Formula, Symmetry, System, Theory, Remark, Result
Ni2CuSn, Fm-3m, -, HSE06 hybrid DFT, doubtful: it includes the strain energy of another functional's geometry, formation energy from the elements -0.2 eV/atom
Al2Ru3Ti2W, No. 99, -, HSE06 hybrid DFT, -, formation energy from the elements -0.7 eV/atom
CSnTi2, No. 194, with the lattice vectors of Ti2CGe, r2SCAN meta-GGA, -, DOS near E_F (about ±0.2 eV) 0.371 states/eV per atom
Ba2O6RuSr, No. 87, -, r2SCAN meta-GGA, -, total magnetic moment per atom 0.2 μB/atom
TlCoF3, P4/mmm, -, DFT-LDA, -, total magnetic moment per atom 0.0 μB/atom
AgH4K3, No. 44, -, PET-OMat-S (machine-learned potential), -, formation energy from the elements -0.1 eV/atom
MgTeMoO6, P21212, +2% biaxial strain in the (001) plane, HSE06 hybrid DFT, -, calculated E_g (direct) 4.307 eV
CaO6RuSr2, No. 87, -0.8% equibiaxial strain in (001), DFT-LDA, -, total magnetic moment per atom 0.2 μB/atom
LiNdSe2, No. 166, -, HSE06 hybrid DFT, -, total magnetic moment per atom 0.8 μB/atom
CoCuNiW, No. 216, -, MGGAC, doubtful, DOS near E_F (about ±0.2 eV) 0.282 states/eV per atom; largest single-site spin moment (m_max) 1.570 Bohr magnetons
Bi4Hg3La3, No. 220, with the lattice vectors of La3Au3Bi4, r2SCAN meta-GGA, -, mean nearest-neighbour (NN) spacing 3.034 Å; average Hg-site bond length (8 nearest neighbors) 3.076 Å
MgGeSe3, Pnma, -, DFT-LDA, -, calculated energy gap 0.0 eV
barium sulphide, No. 221, at 3 GPa, DFT (PBEsol), doubtful, harmonic average of the effective mass of holes over crystal directions 0.408 m_e
FH5Rb2Si, No. 107, -, DFT (PBEsol), -, formation energy from the elements -0.7 eV/atom
Hg3Se4Sn, No. 121, uniaxial strain ε = +1% along [100], r2SCAN meta-GGA, -, mean atomic volume 32 Å3/atom
Al2Mg6Sr, No. 123, "under biaxial strain of +1.5% in the (001) plane, other dimensions fixed", TM, -, calculated energy gap 0.0 eV
C3SiTaTi5, No. 156, -, r2SCAN meta-GGA, -, lattice parameter a 3.048 Å; length of lattice vector c 16.80 Å; ρ_calc 5.951 g/cm3; mean nearest-neighbour (NN) spacing 2.223 Å
Fe5Pt4, No. 139, FM, TM, -, total magnetic moment per atom 1.7 μB/atom
Cu3AsS2Se2, Fmm2, +0.8% biaxial strain in the (100) plane, r2SCAN meta-GGA, -, DOS near E_F (about ±0.2 eV) 0.183 states/eV per atom; energy difference ΔE with respect to the unstrained lattice 0.990 meV/atom; average of the two in-plane principal stresses (tension taken as positive) 1.103 GPa
caesium lead iodide, No. 63, "under biaxial strain of +1.6% in the (001) plane, other dimensions fixed", PET-OMAD-S (machine-learned potential), -, energy difference ΔE with respect to the unstrained lattice 1.734 meV/atom; average of the two in-plane principal stresses (tension taken as positive) 0.377 GPa
Au5Co, No. 65, with the lattice vectors of Ir5Co, DFT (PBEsol), -, DOS near E_F (about ±0.2 eV) 0.832 states/eV per atom; spin polarisation of the electronic states near the Fermi level -64.18 %; largest single-site spin moment (m_max) 1.248 Bohr magnetons
pyrite-type PbO2, Pa-3, +0.5% biaxial strain in the (001) plane, MACE-MPA-0 (machine-learned potential), -, energy difference ΔE with respect to the unstrained lattice 0.450 meV/atom; average of the two in-plane principal stresses (tension taken as positive) 1.055 GPa
Hf3Rh, No. 63, -, HSE06 hybrid DFT, -, formation energy from the elements -0.4 eV/atom
magnesium gallium oxide, No. 62, sheared by +3.38% between the [100] and [010] axes, r2SCAN meta-GGA, -, harmonic average of the effective mass of holes over crystal directions 2.656 m_e; energy difference ΔE with respect to the unstrained lattice 1.961 meV/atom; τ 1.947 GPa
cobalt arsenic sulfide, No. 31, -, HSE06 hybrid DFT, -, calculated E_g (direct) 1.749 eV
Cr3Ge2V3, No. 155, -, HSE06 hybrid DFT, -, minimum optical phonon frequency ω_min at the Γ point (imaginary modes negative) 150.4 cm^-1
Br4Cl2In2Pd, No. 139, uniaxial strain ε = -1% along [001], r2SCAN meta-GGA, -, mean atomic volume 29 Å3/atom
AcRuCoO6, P-31m, -, PET-OMat-S (machine-learned potential), -, mean atomic volume 14 Å3/atom
delafossite AgAlO2, R-3m, -1.6% uniaxial strain along [1-100], DFT-LDA, -, calculated E_g (direct) 2.764 eV
Co4TaW, No. 164, -, DFT (PBEsol), without LO-TO splitting, ω_max(Γ) 402 cm^-1
Ag2SbSe4Sn, No. 10, -, PET-OMat-S (machine-learned potential), -, mean atomic volume 24 Å3/atom
FeAlGe, I4mm, -, HSE06 hybrid DFT, -, bulk modulus 140 GPa